Simulation summary

harmonic transition-state theory on rev-vdW-DF2 run on reaction NiCp2* + H* → Ni(Cp)* + CpH* on Ni/Si-terminated NiSi(111) precovered with 2.6 H per nm², 1.54 nm² cell (remark: this method missed its lab check on clean surfaces' barriers; the layer rearranges into a higher form than its reference, and a lower one may exist; the path may rise further; the barrier may be too low, as DFT didn't follow the whole path; only an estimate, as no saddle converged; may be too fast, as any rise to the separated fragments isn't counted) finished: log10 of the forward rate constant in s⁻¹ (200 °C, per site at unit coverages) = 3.5, log10 of the forward rate constant in s⁻¹ (300 °C, per site at unit coverages) = 5.1, log10 of the forward rate constant in s⁻¹ (400 °C, per site at unit coverages) = 6.3
r2SCAN+rVV10 run on 2×1-reconstructed Ge(100) with each dimer atom terminated by one H, reaction Ge-H* + BCl3 → Ge-Cl* + BHCl2 (ligand's swap with surface hydrogen), 1.28 nm² cell finished: zero-point correction to the activation barrier (from the adsorbed state) = 0.03 eV, zero-point correction to the transition-state energy (relative to the separated reactants) = 0.04 eV, zero-point correction to the adsorption energy before reaction = 0.01 eV, zero-point correction to the reaction energy (from the separated reactants to the separated products) = 0.03 eV
HSE06 ΔSCF on r2SCAN+rVV10 geometries run on bare (110)-oriented surface of rutile-structured TiO2, C atom (in C2H6In; bonded to 3 H and In; one of 2 alike) of the adsorbed product of the step InMe3 → InMe2* + Me*, coverage 0.87 per nm² (remark: not checked against measurements; the product may have lower forms) finished: core-level C 1s binding-energy shift (relative to C bonded to 3 H and In in gaseous InMe3) = 0.24 eV
LAK on r2SCAN geometries run on amorphous indium zinc oxide with an atomic In:Zn ratio of 1:5, Zn atom (bonded to 4 O; 3.76 Å from the defect) at an O vacancy (charge +2; the missing O was bonded to 4 Zn; nearest metals Zn at 2.0 Å, Zn at 2.1 Å, Zn at 2.3 Å, Zn at 2.5 Å and Zn at 3.3 Å) (remark: such values missed their lab check; a learned potential made the glass; includes a lasting rearrangement of the glass) finished: quadrupole coupling C_Q of ⁶⁷Zn = 17.6 MHz
HSE06 run on α-quartz germanium dioxide, hafnium substituting for germanium, charge +1, spin 1/2, about C1 symmetry, nucleus: O with 1 Ge at 1.74 Å and 1 Hf at 1.90 Å, 3.05 Å from the atom with the most spin finished: isotropic ¹⁷O hyperfine coupling a = -6.36 MHz, axial ¹⁷O hyperfine coupling b (A∥ = a + 2b) = -9.57 MHz, quadrupole coupling eQVzz/h of ¹⁷O = -4.28 MHz, field-gradient asymmetry η = 0.58, net spin on the atom (in its Voronoi cell) = 0.056 electrons, net s spin on the atom (in its PAW sphere) = 0.001 electrons
ωB97M-V/C-PCM//B3LYP-D4 run on the aqueous oxidation of the Si-H bond of Si(OH)3-H by H2O2 with F⁻, 3 further explicit waters, etchant at 1 mol/L, its parts already together, multistep oxidation (remark: this method missed its lab check) finished: Gibbs energy of the reactant complex relative to the separated reactants (25 °C) = -3.0 kJ/mol, Gibbs energy of the first transition state relative to the separated reactants (Si-O forms and 3 H transfers, 25 °C) = 90.4 kJ/mol, Gibbs energy of the intermediate relative to the separated reactants (adduct, 25 °C) = 46.2 kJ/mol, Gibbs energy of the product complex relative to the separated reactants (25 °C) = -445.8 kJ/mol
ωB97M(2) with measured sublimation enthalpies run on the reaction MoCp(CO)2(NO)(g) + 1/9 NH3(g) → Mo(s) + 5/6 CpH(g) + 17/6 CO(g) + 5/9 N2(g) + 1/6 H2O(g) (remark: the same calculation in ωB97M-V missed its lab check) finished: reaction enthalpy at 298 K = 0.19 eV
LC-ωPBE-D3(BJ)/SMD//B3LYP-D4 run on reaction of the F⁻ anion with Si(GeH3)(OH)2–GeH3 (model compound for SiGe) that cleaves the Si–Ge linkage in water, 1 further explicit water, etchant at 1 mol/L, associative path (remark: this method missed its lab check; with so few waters the separated reactants lie too high, so the etchant seems too reactive) finished: Gibbs energy of the product complex relative to the separated reactants (25 °C) = -81.9 kJ/mol
PBEsol ΔSCF on r2SCAN+rVV10 geometries run on fluorinated monoclinic HfO2(-111) with a surface F density of 18.3 × 10¹⁴ cm⁻², O atom (bonded to C, and to Hf of the surface) of intact adsorbed EtCOOH, coverage 0.76 per nm² (remark: its lab check passed, but had no case like this; the surface is metastable, as it has a lower form; a bond of the surface opens) finished: core-level O 1s binding energy (from the vacuum level of the adsorbate-free surface, calibrated to one measured line) = 539.17 eV, core-level O 1s binding-energy shift (relative to the substrate's own line) = 1.34 eV
RPBE-D3//r2SCAN+rVV10 run on CF3 on clean monoclinic ZrO2(-111), coverage 0.75 per nm², intact (remark: not checked against measurements; at best metastable, as a reacted form is lower in r2SCAN+rVV10) finished: adsorption energy (negative if bound) = -1.08 eV
r2SCAN on HSE06 geometries run on low quartz (silica), complex of zirconium substituting for silicon and phosphorus substituting for silicon, charge 0, spin 1/2, about C1 symmetry (remark: this charge is never the stable one) finished: net spin on all the O atoms = 0.42 electrons, net spin on all the P atoms = 0.55 electrons, net spin on all the Si atoms = 0.03 electrons, net spin on all the Zr atoms = 0.00 electrons
G0W0 from r2SCAN + r2SCAN relaxation energies run on rhombohedral YOF (R-3m), Ir on Y's site (remark: spin-orbit coupling matters here, and is left out; less sure for a partly filled d or f shell; the carriers may be the host's own; a charge may not be stable; the host's gap may be too narrow; not converged with the cell's size; not checked against measurements) finished: transition level above valence band (+3/+2) = 1.00 eV
r2SCAN+rVV10 run on AlN in the flat-layer P6_3/mmc-type hexagonal structure (planarity imposed), with Ca on 16.7% and Hf on 16.7% of cation sites, clamped to the wurtzite phase's (0001) plane at +3% biaxial strain, one quasi-random Al32Ca8Hf8N48 cell finished: effective coordination number of Al = 3.9, mean bond length of Al = 1.926 Å, effective coordination number of Ca = 4.7, mean bond length of Ca = 2.240 Å, effective coordination number of Hf = 4.5, mean bond length of Hf = 2.077 Å
r2SCAN-D4//ωB97X-D3(BJ) run on gas-phase SiH2I2···AlI3 adduct formed prior to ligand exchange to SiHI3 and AlHI2, singlet (remark: not checked against measurements) finished: enthalpy at 298 K relative to the separated reactants = -32.7 kJ/mol
r2SCAN+rVV10 run on monoclinic HfO2 (P21/c) alloyed with Sn at 6.25% of the metal sites, clamped to the polar phase's (001) plane at 0% biaxial strain, in its own lowest orientation, one quasi-random Hf30Sn2O64 cell finished: mean Born effective charge of Sn = 4.54 e, mean Born effective charge of Hf = 5.13 e, mean Born effective charge of O = -2.54 e
r2SCAN run on rhenium (P63/mmc), in tension along [10-10], other stresses relaxed (remark: in r2SCAN the structure is unstable, or nearly so, even before it's strained) finished: transverse strain (along [-12-10], at 1% tensile strain) = -0.4 %, transverse strain (along [-12-10], at 2.5% tensile strain) = -0.9 %, transverse strain (along [-12-10], at 5% tensile strain) = -1.5 %, transverse strain (along [-12-10], at 7.5% tensile strain) = -2.1 %, transverse strain (along [-12-10], at 10% tensile strain) = -2.6 %, transverse strain (along [-12-10], at 12.5% tensile strain) = -2.9 %
HSE06-D3(BJ)//r2SCAN+rVV10 run on hydroxylated α-Al2O3(1-102) with surface densities of 4.1 nm⁻² terminal OH and 4.1 nm⁻² bridging OH, etch step *Al + *OH + HF(g) + H2O(g) → *Al-F + H2O(g) + H2O(g) (HF turning OH into H2O, with H2O as the proton's relay), 1.22 nm² cell (remark: not checked against measurements; a higher saddle may lie on the way; the barrier may be largely the molecule's release from another site; the saddle covers only a later part of the step) finished: activation barrier (from the adsorbed state) = 0.93 eV, transition-state energy (relative to the separated reactants) = -1.72 eV, overall barrier (largest rise from any state to a later one, desorption included) = 3.61 eV
ωB97M-V/C-PCM//B3LYP-D4 run on aqueous oxidation of the Ge-Ge bond of Ge(OGeH3)3-GeH3 (a cluster model of germanium under its native oxide) by HO2⁻, 3 further explicit waters, etchant at 1 mol/L, multistep oxidation (remark: this method missed its lab check) finished: Gibbs energy of the reactant complex relative to the separated reactants (25 °C) = 24.0 kJ/mol, Gibbs energy of the first transition state relative to the separated reactants (Ge-O forms, 25 °C) = 19.7 kJ/mol, Gibbs energy of the intermediate relative to the separated reactants (adduct, 25 °C) = -6.4 kJ/mol, Gibbs energy of the product complex relative to the separated reactants (25 °C) = -362.8 kJ/mol
r2SCAN+rVV10//rev-vdW-DF2 run on reaction Cu(P(CH3)3)(acac)* → Cu(CH3C(O)CHC(CH2)O)(P(CH3)3)* + H* on Al-terminated θ-CuAl2(001) precovered with 5.5 CH3 per nm², 1.83 nm² cell, acac: acetylacetonate (remark: the same calculation in rev-vdW-DF2 missed its lab check on clean surfaces' barriers; the surface itself rearranges; the layer rearranges into a higher form than its reference, and a lower one may exist; it may split as it lands) finished: activation barrier from the adsorbed reactant = 1.54 eV
transition-state theory with Eckart tunneling on PW6B95-D3(BJ)//ωB97X-D3(BJ) run on gas-phase protolysis Ti(CH3)2Cp2 + CH3OH → Ti(CH3O)(CH3)2Cp + CpH (remark: the same calculation in ωB97M-V missed its lab check on rates; part of the path wasn't followed, so the barrier may be higher) finished: log10 of the rate constant in cm³ molecule⁻¹ s⁻¹ (100 °C, high-pressure limit) = -26.7, log10 of the rate constant in cm³ molecule⁻¹ s⁻¹ (200 °C, high-pressure limit) = -24.1, log10 of the rate constant in cm³ molecule⁻¹ s⁻¹ (300 °C, high-pressure limit) = -22.4, log10 of the rate constant in cm³ molecule⁻¹ s⁻¹ (400 °C, high-pressure limit) = -21.1
transition-state theory with Eckart tunneling on r2SCAN-D4//ωB97X-D3(BJ) run on the gas-phase protolysis Ti(CH3)Cl3 + N2H4 → Ti(NH2NH)(CH3)Cl2 + HCl (remark: the same calculation in ωB97M-V missed its lab check on rates) finished: log10 of the rate constant in cm³ molecule⁻¹ s⁻¹ (100 °C, high-pressure limit) = -13.8, log10 of the rate constant in cm³ molecule⁻¹ s⁻¹ (200 °C, high-pressure limit) = -13.8, log10 of the rate constant in cm³ molecule⁻¹ s⁻¹ (300 °C, high-pressure limit) = -13.9, log10 of the rate constant in cm³ molecule⁻¹ s⁻¹ (400 °C, high-pressure limit) = -13.9
RPBE//rev-vdW-DF2 run on RuCl4* + Al* → RuCl3* + AlCl* on Al-terminated RuAl(100) with an Al precoverage of 14.9 per nm², 1.07 nm² cell (remark: an adsorbed state may be short-lived; the layer is metastable; the barrier may be too low, as DFT didn't follow the whole path; only an estimate, as no saddle converged; further bonds break past the saddle) finished: activation barrier from the separately adsorbed reactants = 0.68 eV
r2SCAN on HSE06 geometries run on hafnium silicate (I41/amd), titanium substituting for hafnium, charge +1, spin 1/2, about C1 symmetry, nucleus: O with 1 Si at 1.65 Å and 2 Hf at 2.17 to 2.26 Å, 2.41 Å from the atom with the most spin finished: quadrupole coupling eQVzz/h of ¹⁷O = 2.96 MHz, net spin on the atom (in its Voronoi cell) = 0.230 electrons
r2SCAN+rVV10 run on otherwise clean Si0.5Ge0.5(001)(2×1) of an unrelaxed epilayer lattice-locked to silicon, −2.0% biaxial strain, reaction Si2H5* → SiH2* + SiH3* (decomposition of an adsorbed fragment; the group's SiH3 moves to a surface Si atom that is two bonds from its site, and its Si atom bonds to a surface Ge atom that is two bonds from its site) at the two atoms of one dimer (Si-Si2H5 and Si-H), 2.36 nm² cell (remark: one random arrangement of the alloy; other bonds change too; the product isn't quite the equation's; the reference surface isn't in its lowest form) finished: zero-point correction to the reaction energy = -0.05 eV